| crystal | space group | system | theory | remark | result |
|---|---|---|---|---|---|
| Sr₂NBr (strontium nitride bromide) | R3̄m | (101̄4) facet, terminated by Sr over NBr | DFT (r2SCAN) | - | surface energy per unit area 0.43 J m⁻² |
| h-BN | P63/mmc | C on N's site next to a vacancy of B | hybrid DFT (HSE06) | C_N–v_B(+1) can rearrange into a lower defect; C_N–v_B can rearrange into a lower defect; v_B can rearrange into a lower defect | pair binding energy for C_N⁺¹ + Vac_B⁰ -> (C_N–Vac_B)⁺¹ (positive if bound) 5.28 eV |
| FeNbO₄ (iron orthoniobate) | C2/m | (010) facet, terminated by FeNbO₄ over FeNbO₄ | r²SCAN+U | - | Δz of surface Nb (positive away from the slab center) -0.08 Å; Δz of surface Fe (positive away from the slab center) -0.07 Å |
| CrS₈Sb₃ | R3̄m | - | r²SCAN+rVV10 | - | magnitude of the Cr spin magnetic moment with spin-orbit coupling 2.46 μB; total spin moment M_spin with spin–orbit coupling (SOC) 1.82 μB per formula unit |
| MgS₂Zn | P4̄m2 | sulfur-site nitrogen (NS) | hybrid DFT (HSE06) | - | (+3/+2) CTL above the VBM 0.46 eV; (+3/+2) CTL below the CBM 3.35 eV; (0/-1) CTL above the VBM 0.80 eV; (0/-1) CTL below the CBM 3.00 eV |
| B₆Co₂₀V₃(100) slab | Fm3̄m | terminated by half a layer of V over B | DFT (r2SCAN) | - | Δz of surface V (positive away from the slab center) -0.38 Å |
| AgBaSe₃Y(011) slab | Cmcm | terminated by Ag over Se, from the bulk band edges | hybrid DFT (HSE06) | - | conduction band minimum below the vacuum level 3.59 eV |
| BaLa₂O₅Zn | I4/mcm | vacant barium site (VBa) | r²SCAN with HSE06 band edges | further charges may be stable | zero-phonon line (ZPL) for electron capture at q = -1 4.03 eV; lattice relaxation energy for electron capture by the -1 charge state 1.02 eV; average phonon energy for electron capture in charge state -1 39 meV; lower-bound estimate of the Huang–Rhys parameter S for electron trapping in charge state -1 26.4; classical electron capture barrier for charge state -1 2.23 eV; luminescence band maximum for radiative capture of an electron by the defect with charge -1 3.01 eV |